{"formula": "W3Ga", "sg": "Pm-3n, no. 223", "xc": "PET-OMAD-S (machine-learned potential)", "mean atomic volume [A^3/atom]": 15.2}
{"formula": "BaIrNiCu", "sg": "R3m, no. 160", "case": "+1.6% (0001) biaxial strain", "xc": "r2SCAN", "lowest q = 0 optical phonon frequency ν_opt (minus sign if imaginary) [cm⁻¹]": 44.41}
{"formula": "LiScCu4", "sg": "F-43m, no. 216", "xc": "PET-OMAD-S (machine-learned potential)", "mean atomic volume [A^3/atom]": 13.6}
{"formula": "SrAg2P2", "sg": "I4/mmm, no. 139", "xc": "LDA", "mean atomic volume [A^3/atom]": 18.8}